crystal & space group & system & theory & result \\
\hline
Cd₅SSeTe₃ & #160 & R3m ordering, 7% unlike pairs & GGA-PBEsol & ΔEf -0.43 eV/atom \\
COTe & #160 & uniaxial strain ∥ [11-20]: +2%, transverse dimensions constant & HSE06+BSE & binding energy E_bind of the lowest momentum-direct exciton 2.872 eV; excitation energy of the lowest-lying bright excitonic state 3.321 eV \\
ScRuCuSn & F-43m & - & r²SCAN & incompressibility 145 GPa \\
BaGa2Te4 & Cccm & on the lattice of SrGa2Te4 & r²SCAN & effective mass of electrons 0.24 mₑ \\
C₁₀H₁₄O₄Ni & #2 & - & r2SCAN+rVV10+SOC & average volume per atom 8.5 A^3/atom \\
LaSF & P4/nmm & +1% biaxial strain in the (001) plane, other dimensions held & mBJ & reciprocal of the direction-averaged inverse hole effective mass 1.343 mₑ \\
In₂Au₄SbBi & #66 & - & PET-MAD-S 1.6 (machine-learned potential) & average volume per atom 23.5 A^3/atom \\
Si₂H₇NS & #9 & - & G0W0+BSE & binding energy E_bind of the lowest momentum-direct exciton 0.678 eV; excitation energy of the lowest-lying bright excitonic state 4.662 eV; n_BSE(589 nm) 1.904 \\